r2SCAN predicts that AgCuHgGeSe4 (space group Ama2) (+1.2% uniaxial strain along [100]) has an a of 8.749 Å, a length of lattice vector b of 8.260 Å, a lattice parameter c of 11.14 Å, a density ρ of 6.274 g/cm^3, an average nearest-neighbor distance of 2.446 Å and a minimum first-shell distance around Hg of 2.576 Å.